Simulation summary

Formula, Space group, System, Theory, Result
GdYP2, R-3m, +1.2% biaxial strain in the (0001) plane, PET-OMat-S (machine-learned potential), ΔE vs. the undeformed cell 2.912 meV per atom; mean in-plane stress σ∥ (positive = tensile) 1.663 GPa
Mo2IrAg2Pt3, Pmm2, -3% uniaxial strain along [001], PBEsol, D(E) averaged from about 0.2 eV below to about 0.2 eV above EF 0.881 states/eV per atom; ΔE vs. the undeformed cell 11.64 meV per atom; σ_uniaxial (tensile > 0) -8.626 GPa